Hf2ZrC3 in P-3m1, #164 by DFT (r2SCAN) => highest phonon frequency 695 cm-1, mean phonon frequency 366 cm-1, Debye temperature of the mean phonon frequency 702 K, widest phonon gap 117 cm-1, zero point energy 68.0 meV/atom, isochoric specific heat at 298 K 0.233 J/(g K)
ZnIn2TeSe3 in P1, #1 by r2SCAN+rVV10 => mean phonon frequency (Zn) 140 cm-1, mean phonon frequency (In) 123 cm-1, mean phonon frequency (Te) 110 cm-1, mean phonon frequency (Se) 144 cm-1
Cs2NaBi in P63/mmc, at 300 K by r2SCAN+rVV10 => frequency below which heat is carried in 100 nm grains (50%) 29 cm-1, frequency below which heat is carried in 100 nm grains (90%) 55 cm-1
orthorhombic ZnGeN2 by DFT (r2SCAN) => band gap's slope at 300 K -0.38 meV/K, band gap's zero point shift -243 meV, band gap's shift at 300 K -301 meV, band gap's change from 0 to 300 K -58 meV, mean electronic permittivity 5.50
OsSi2 in C2/m, holes by HSE06 with spin–orbit coupling => Seebeck coefficient at 600 K (doping 1e+18 per cm³) 91 μV/K, Seebeck coefficient at 600 K (doping 1e+19 per cm³) 191 μV/K, Seebeck coefficient at 600 K (doping 1e+20 per cm³) 250 μV/K, Seebeck coefficient at 600 K (doping 1e+21 per cm³) 76 μV/K
CoMnSc2O6 in P2_1/c, #14, absolute temperature 300 K by r2SCAN+U => median free path (heat carriers) 18 nm, median speed (heat carriers) 3.8 km/s, median lifetime (heat carriers) 4.7 ps
Tb2Cu(SO4)2(OH)4 in P2_1/c, #14, absolute temperature 300 K by DFT (r2SCAN) => frequency below which heat is carried in 100 nm grains (50%) 54 cm-1, frequency below which heat is carried in 100 nm grains (90%) 141 cm-1
MnIn2TiO6 in R3, #146, absolute temperature 300 K by r2SCAN+U => median free path (heat carriers) 62 nm, median speed (heat carriers) 3.1 km/s, median lifetime (heat carriers) 17 ps
HoMoB4 in Pbam, #55, absolute temperature 300 K by DFT (r2SCAN) => cubic forces at classical thermal displacements percent of harmonic 12, four phonon percent of heat carrying phonons scattering 2, tunnelling percent of conductivity 1
Ag2W2O7 in P-1, #2, hole transport by HSE06 with spin–orbit coupling => highest power factor over relaxation time (300 K) 10 ×10¹⁰ W/(m K² s), highest power factor over relaxation time (600 K) 14 ×10¹⁰ W/(m K² s), highest power factor over relaxation time (900 K) 14 ×10¹⁰ W/(m K² s)
chalcopyrite BeSiAs2 in I-42d, electrons by r2SCAN with spin–orbit coupling => highest power factor over relaxation time (300 K) 12 ×10¹⁰ W/(m K² s), highest power factor over relaxation time (600 K) 36 ×10¹⁰ W/(m K² s), highest power factor over relaxation time (900 K) 69 ×10¹⁰ W/(m K² s)
Y2ZnS4 in Pnma, #62, absolute temperature 300 K by DFT (r2SCAN) => frequency below which heat is carried in 100 nm grains (50%) 52 cm-1, frequency below which heat is carried in 100 nm grains (90%) 148 cm-1
RbFe2Te3 in Cmcm, #63, Rb 3d, reference: rubidium, in space group 229 by DFT (r2SCAN) => binding energy from the valence band top 110.46 eV, binding energy shift -1.54 eV, initial state part of the shift -2.24 eV, screening part of the shift 0.70 eV
norsethite BaMg(CO3)2 in R-3c, #167, electrons in the conduction band by r2SCAN with spin–orbit coupling => highest power factor over relaxation time (300 K) 6.9 ×10¹⁰ W/(m K² s), highest power factor over relaxation time (600 K) 20 ×10¹⁰ W/(m K² s), highest power factor over relaxation time (900 K) 33 ×10¹⁰ W/(m K² s)
BaZnAsF in P4/nmm, #129 by DFT (r2SCAN) => rms displacement along one axis at 0 K (Ba) 0.038 Å, rms displacement along one axis at 0 K (Zn) 0.049 Å, rms displacement along one axis at 0 K (As) 0.043 Å, rms displacement along one axis at 0 K (F) 0.065 Å
Sr3Ta4O12F2 in R-3m, #166 by DFT (r2SCAN) => highest mode slope 6.2 cm-1/GPa, highest mode Gruneisen parameter 1.02, least Gruneisen parameter of modes from 50 cm-1 -0.29, bulk modulus 145 GPa